{"compound": "Ga8Al3", "space_group": "C2/m, monoclinic", "method": "PBEsol", "N(E) within ~0.4 eV of EF [states/eV per atom]": 0.406}
{"compound": "AlB3P2As2", "space_group": "P3m1", "method": "MACE-MPA-0 (machine-learned potential)", "remark": "doubtful: it relaxed to a cell whose proportions differ from the given one's by over 8%", "E_form [eV atom⁻¹]": -0.10}